Calculated properties

At the r2SCAN meta-GGA level, the (332) surface of W5Mo4 in I4/mmm shows a surface energy of 3.4 J/m².